Calculated properties

With r2SCAN, we obtain for a Ga atom (neighbours O at 1.80, 1.81 and 1.91 Å; nearest metal Ga at 2.97 Å; 1.84 Å from the defect) with the most spin in its sphere at an O vacancy (charge +1; the missing O was bonded to 1 In and 2 Ga; nearest metals In at 1.7 Å, Ga at 1.8 Å, Ga at 2.3 Å, Ga at 3.2 Å and Ga at 3.6 Å) in amorphous InGaZnO4 of low density (4.75 g/cm³) (remark: not checked against measurements; a learned potential made the glass; this method's Ga and In couplings were 30 to 70% too small in two measured radicals; the isotropic part lacks core polarization; this form is never the stable one in HSE06) a ⁶⁹Ga isotropic hyperfine coupling constant of 1186 MHz, a ⁶⁹Ga principal HFCC (smallest in magnitude) of 1131 MHz, a principal value of A(⁶⁹Ga) with the second-largest magnitude of 1134 MHz and a ⁶⁹Ga hyperfine coupling Azz (largest-magnitude principal value) of 1294 MHz. With LAK on r2SCAN geometries, we obtain for a Ga atom (neighbours O at 1.83, 1.84, 1.86 and 1.86 Å; nearest metal Ga at 2.93 Å; 4.06 Å from the defect) at an O vacancy (charge +1; the missing O was bonded to 3 Ga; nearest metals Ga at 1.9 Å, Ga at 2.4 Å, Ga at 3.0 Å, Ga at 3.2 Å and Ga at 3.7 Å) in amorphous Ga2O3 (remark: not checked against measurements; a learned potential made the glass; the isotropic part lacks core polarization; this form is never the stable one in HSE06) a ⁶⁹Ga isotropic hyperfine coupling constant of 41.8 MHz, a ⁶⁹Ga principal HFCC (smallest in magnitude) of 38.9 MHz, a principal value of A(⁶⁹Ga) with the second-largest magnitude of 39.7 MHz and a ⁶⁹Ga hyperfine coupling Azz (largest-magnitude principal value) of 46.7 MHz. With HSE06 on r2SCAN geometries, we obtain for a Ga atom (neighbours O at 1.91, 1.92, 2.00 and 2.02 Å; nearest metal Ga at 2.87 Å; 1.79 Å from the defect) with the most spin in its sphere at an O vacancy (charge +1; the missing O was bonded to 2 Ga and 1 Zn; nearest metals Ga at 1.8 Å, Ga at 2.1 Å, Zn at 2.4 Å, Ga at 2.8 Å and Ga at 3.2 Å) in amorphous Ga-Zn-O with Ga:Zn = 5:1 (remark: not checked against measurements; a learned potential made the glass; this method's Ga and In couplings were 30 to 70% too small in two measured radicals; the isotropic part lacks core polarization; this form is never the stable one in HSE06) a ⁶⁹Ga isotropic hyperfine coupling constant of 2599 MHz, a ⁶⁹Ga principal HFCC (smallest in magnitude) of 2552 MHz, a principal value of A(⁶⁹Ga) with the second-largest magnitude of 2554 MHz and a ⁶⁹Ga hyperfine coupling Azz (largest-magnitude principal value) of 2690 MHz.